First-principles data

gaseous TeH(NHtBu), name: (tert-butylamido)hydridotellurium by ωB97M-V without VV10//ωB97X-D3(BJ) (remark: not checked against measurements) → rotationally averaged electronic polarisability in the static limit 14.9 Å³
gaseous BMe2(dmp), name: (3-dimethylaminopropyl)dimethylborane by ωB97M-V without VV10//ωB97X-D3(BJ) (remark: not checked against measurements) → rotationally averaged electronic polarisability in the static limit 16.1 Å³
gaseous CoCp(CO)(py), name: carbonyl(cyclopentadienyl)(pyridine)cobalt by ωB97M-V without VV10//ωB97X-D3(BJ) (remark: not checked against measurements; a ground state's spin is unsure) → rotationally averaged electronic polarisability in the static limit 24.0 Å³
gaseous BCl2(hmds), name: (bis(trimethylsilyl)amino)dichloroborane by ωB97M-V without VV10//ωB97X-D3(BJ) (remark: not checked against measurements) → rotationally averaged electronic polarisability in the static limit 25.0 Å³
gaseous Mn(CF3)(CO)4, name: tetracarbonyl(trifluoromethyl)manganese by ωB97M-V without VV10//ωB97X-D3(BJ) (remark: not checked against measurements) → rotationally averaged electronic polarisability in the static limit 15.2 Å³
gaseous Hf(NiPr2)(OMe)3, name: (diisopropylamido)trimethoxohafnium by ωB97M-V without VV10//ωB97X-D3(BJ) (remark: not checked against measurements) → rotationally averaged electronic polarisability in the static limit 26.1 Å³
gaseous Pt(OH)(hfac), name: (hexafluoroacetylacetonato)(hydroxo)platinum by ωB97M-V without VV10//ωB97X-D3(BJ) (remark: not checked against measurements) → rotationally averaged electronic polarisability in the static limit 17.3 Å³